According to PBEsol, orthorhombic SrLaSb2As2 (Amm2) (remark: doubtful) has a mean density of states in a window of roughly ±0.2 eV centred on E_F of 0.357 states/eV per atom.

According to TM, orthorhombic InB3Sb2As2 (Amm2) (-4.5% biaxial strain in the (001) plane) (remark: doubtful: it relaxed to a cell whose proportions differ from the given one's by over 8%) has a mean density of states in a window of roughly ±0.2 eV centred on E_F of 0.202 states/eV per atom, an E_strained − E_unstrained of 38.54 meV atom⁻¹ and a mean in-plane stress (negative in compression) of -7.580 GPa.

According to LDA, Mg3Sc4Zr (P4/mmm) has a mean density of states in a window of roughly ±0.2 eV centred on E_F of 1.285 states/eV per atom.

According to vdW-DF3-opt1, La2AuSb (P4/mmm) has a mean density of states in a window of roughly ±0.2 eV centred on E_F of 1.025 states/eV per atom and an average Fermi velocity of 2.869 10⁵ m/s.

According to HSE06, hexagonal Hf-Ta compound HfTa2 (P-62m) has a mean density of states in a window of roughly ±0.2 eV centred on E_F of 1.080 states/eV per atom.

At the MS-PBEl level, orthorhombic Mo-Ir-Rh compound Mo2IrRh (Cmmm) shows a mean density of states in a window of roughly ±0.2 eV centred on E_F of 0.514 states/eV per atom and an average Fermi velocity of 6.526 10⁵ m/s.

According to r2SCAN+SOC, trigonal Co-Cu-Pd compound CoCu2Pd2 (P3m1) (at 16 GPa) has a mean density of states in a window of roughly ±0.2 eV centred on E_F of 0.624 states/eV per atom, a maximum local spin moment of 2.061 μB and a maximum absolute m_orb over all atomic sites of 0.065 μB.

At the rVV10 level, TiMoCAs (P-6m2) shows a mean density of states in a window of roughly ±0.2 eV centred on E_F of 0.445 states/eV per atom.